DFT results

formula  space group  system  functional  remark  magnetic moment per atom [μB/atom]  measured
trigonal MoNa2F6  P-31m  -  DFT-LDA  -  0.22  -
rhombohedral Ni2Co3  R-3m  (10-11)-oriented surface, 4.2 Å thick layer  r²SCAN  -  1.43  -
orthorhombic Fe3N2  Pnma  (100)-oriented surface, 8.5 Å thick layer  HSE  -  1.69  -
Fe6BSiGe  P-6  -  WC  -  1.35  -
Mn4FeAl5  P4/mmm  (110) surface, 7.9 Å film  GGA-PBEsol  -  1.14  -
orthorhombic GaFeGe  Fddd  (010)-oriented surface, 6.4 Å thick layer  GGA-PBEsol  -  0.52  -
monoclinic chromium tetraphosphide  C2/c  (001)-oriented surface, 10.6 Å thick layer  HSE  doubtful  0.17  -
FeNi4Al  C2/m  (100) surface, 11.4 Å film  GGA-PBEsol  -  0.62  -
GdCo2B2  I4/mmm  -  GGA-PBEsol  -  1.40  saturation moment per atom 1.4 μB (single crystal)
tetragonal ZnCoIr2  P4mm  (110)-oriented surface, 3.8 Å thick layer  HSEsol  -  0.96  -
tetragonal Ga4Co5Cr  P4/mmm  (101)-oriented surface, 8.3 Å thick layer  HSE  -  0.98  -
tetragonal MnBaPF  P4/nmm  (100)-oriented surface, 7.9 Å thick layer  HSE  -  1.15  -